Computed values

HSE06 on r2SCAN geometries predicts that a Ga atom (bonded to 4 O; 3.84 Å from the defect) at an O vacancy holding one H (charge +1; as H on metal; the missing O was bonded to 1 In and 2 Ga; nearest metals Ga at 1.8 Å, In at 2.3 Å, Ga at 3.0 Å, Ga at 3.6 Å and Ga at 3.7 Å) in amorphous In-Ga oxide (In:Ga = 1:5) (remark: such values missed their lab check; a learned potential made the glass; includes a lasting rearrangement of the glass; the sign means little, as η is near 1) has a gallium-71 quadrupolar coupling C_Q of -20.0 MHz. HSE06 on r2SCAN geometries gives a Ga atom (bonded to 4 O; 3.69 Å from the defect) at an O vacancy (charge +2; the missing O was bonded to 3 Ga; nearest metals Ga at 1.8 Å, Ga at 2.0 Å, Ga at 2.4 Å, Ga at 3.2 Å and Ga at 3.2 Å) in non-crystalline Ga-Zn oxide of metal composition Ga:Zn = 5:1 (remark: such values missed their lab check; a learned potential made the glass) a gallium-71 quadrupolar coupling C_Q of 18.9 MHz. r2SCAN meta-GGA gives a Ga atom (neighbours O at 1.80, 1.82, 1.82 and 1.88 Å; nearest metal Ga at 2.89 Å; 2.51 Å from the defect) at interstitial H (charge +1; as a hydroxyl; nearest metals Ga at 2.5 Å, Ga at 2.5 Å, Ga at 2.8 Å, Ga at 2.9 Å and Ga at 3.2 Å) in Ga2O3 in the amorphous state (remark: such values missed their lab check; a learned potential made the glass; includes a lasting rearrangement of the glass) a gallium-71 quadrupolar coupling C_Q of 20.6 MHz and an asymmetry parameter of the nuclear quadrupole interaction of 0.56. LAK on r2SCAN geometries predicts that a Ga atom (bonded to 4 O; 3.57 Å from the defect) at an O vacancy (charge +2; the missing O was bonded to 2 Ga and 1 Zn; nearest metals Zn at 2.6 Å, Zn at 3.0 Å, Ga at 3.1 Å, Ga at 3.2 Å and Ga at 3.6 Å) in amorphous Ga-Zn oxide (Ga:Zn = 2:1) (remark: such values missed their lab check; a learned potential made the glass) has a gallium-71 quadrupolar coupling C_Q of -7.7 MHz. LAK on r2SCAN geometries predicts that a Ga atom (bonded to 4 O; 3.33 Å from the defect) at an O vacancy holding one H (charge +1; as H on metal; the missing O was bonded to 3 Ga and 1 Zn; nearest metals Ga at 1.8 Å, Ga at 2.0 Å, Ga at 2.4 Å, Zn at 2.6 Å and Ga at 3.6 Å) in a-In–Ga–Zn–O with cation ratio In:Ga:Zn = 1:4:1 (remark: such values missed their lab check; a learned potential made the glass) has a gallium-71 quadrupolar coupling C_Q of 11.2 MHz. r2SCAN meta-GGA gives a Ga atom (bonded to 4 O; 3.70 Å from the defect) at an O vacancy holding one H (charge +1; as H on metal; the missing O was bonded to 3 Ga; nearest metals Ga at 1.7 Å, Ga at 1.9 Å, Ga at 2.2 Å, In at 3.2 Å and Ga at 3.7 Å) in non-crystalline In-Ga oxide of metal composition In:Ga = 1:2 (remark: such values missed their lab check; a learned potential made the glass; includes a lasting rearrangement of the glass) a gallium-71 quadrupolar coupling C_Q of -18.7 MHz and an asymmetry parameter of the nuclear quadrupole interaction of 0.29.